Calculated properties

| compound | system | functional | remark | thickness above which it is more stable than the rutile (P42/mnm) phase (at that phase's density) [nm] |
|---|---|---|---|---|
| a free film of brookite (Pbca) TiO2 | with water at a chemical potential of -1.0 eV from a free molecule's energy at 0 K, from bulk and surface energies alone | PBEsol on r2SCAN+rVV10 geometries | the same calculation in r2SCAN+rVV10 missed its lab check; probably wrong, as the bulk phases come out in the wrong order | 2.4 |